Calculations on Si3C2Ge (P3m1) with r2SCAN+rVV10 yield a density of states within about 0.4 eV of the Fermi level of 0.200 states/eV per atom.
With PBEsol, we obtain for ZB gallium arsenide (uniaxial strain ε = -1% along [111]) a lattice constant a of 5.649 Å, a density of 5.330 g/cm³, a mean distance to the nearest neighbour of 2.438 Å, a shortest distance from Ga to its first shell of neighbours of 2.438 Å, a longest distance from Ga to its first shell of neighbours of 2.449 Å and a mean transverse strain of 0.195 %. In the lab, unstrained GaAs (F-43m) shows a density of 5.31 g/cm³ (crystalline). In the lab, unstrained GaAs (zincblende, F-43m) shows a = 5.653 Å (table headed low temperature).